Simulation summary

Within r²SCAN-D4//ωB97X-D3(BJ), gaseous Ir(CH3O)2F4 (remark: the doublet is spin-contaminated, so the true gap may be twice this; strong spin-orbit coupling is left out) is found to have a doublet-minus-quartet energy of 25.4 kJ mol⁻¹.